Computed values

With optB86b-vdW, we obtain for 6-layer MoS$_{2}$ with AbA BcB CaC AbA CaC BcB stacking (bottom-up stacking notation, uppercase anions) (remark: not checked against measurements) a perpendicular separation of neighbouring atomic planes across the gap between layers 1 and 2 from the bottom of 3.037 Å, a perpendicular separation of neighbouring atomic planes across the gap between layers 2 and 3 from the bottom of 3.035 Å, a perpendicular separation of neighbouring atomic planes across the gap between layers 3 and 4 from the bottom of 3.036 Å, a perpendicular separation of neighbouring atomic planes across the gap between layers 4 and 5 from the bottom of 3.036 Å and a perpendicular separation of neighbouring atomic planes across the gap between layers 5 and 6 from the bottom of 3.037 Å.

Calculations on a 6-layer stack of WSe2 in AbA BcB CaC BcB CaC AbA stacking (sites lettered from the bottom, anions in capitals) with r2SCAN+rVV10 yield a perpendicular separation of neighbouring atomic planes across the gap between layers 1 and 2 from the bottom of 3.275 Å, a perpendicular separation of neighbouring atomic planes across the gap between layers 2 and 3 from the bottom of 3.266 Å, a perpendicular separation of neighbouring atomic planes across the gap between layers 3 and 4 from the bottom of 3.266 Å, a perpendicular separation of neighbouring atomic planes across the gap between layers 4 and 5 from the bottom of 3.267 Å and a perpendicular separation of neighbouring atomic planes across the gap between layers 5 and 6 from the bottom of 3.275 Å.

With r2SCAN+rVV10, we obtain for a 6-layer stack of BN in Ab Bc Ab Bc Ca Bc stacking (bottom-up stacking notation, uppercase anions) a perpendicular separation of neighbouring atomic planes across the gap between layers 1 and 2 from the bottom of 3.276 Å, a perpendicular separation of neighbouring atomic planes across the gap between layers 2 and 3 from the bottom of 3.260 Å, a perpendicular separation of neighbouring atomic planes across the gap between layers 3 and 4 from the bottom of 3.259 Å, a perpendicular separation of neighbouring atomic planes across the gap between layers 4 and 5 from the bottom of 3.262 Å and a perpendicular separation of neighbouring atomic planes across the gap between layers 5 and 6 from the bottom of 3.276 Å.

Calculations on 4-layer GaSe in the AbbA-BccB-AbbA-BaaB stacking order (bottom-up stacking notation, uppercase anions) with DFT-LDA (remark: not checked against measurements) yield a perpendicular separation of neighbouring atomic planes across the gap between layers 1 and 2 from the bottom of 3.095 Å, a perpendicular separation of neighbouring atomic planes across the gap between layers 2 and 3 from the bottom of 3.095 Å and a perpendicular separation of neighbouring atomic planes across the gap between layers 3 and 4 from the bottom of 3.144 Å.